Computed values

MACE-MPA-0 (machine-learned potential) gives the Ni$_\text{Ir}$[0] defect in NbIrNi$_{4}$ in F-43m (24-atom cell, μ$_{i}$ = μ$_{i}$(pure element)) a ΔE$_{f}$ of 0.65 eV.